Calculated properties

r2SCAN run on Ga5Zn2Ag4 (110) (C2/m), 8.7-Å-thick slab finished: surface energy = 0.65 J/m²
HSE06+D3 run on Hf3Pt2Se10 (C2/m) finished: theoretical band gap = 1.12 eV
PBEsol+SOC run on MnCa2I6 (R-3) finished: largest spin moment on one atom = 4.361 μB, largest orbital moment on one atom, in size = 0.025 μB
r2SCAN run on Ba2Pt3PdGe4 (P-4m2) finished: density of states within about 0.4 eV of the Fermi level = 0.512 states/eV per atom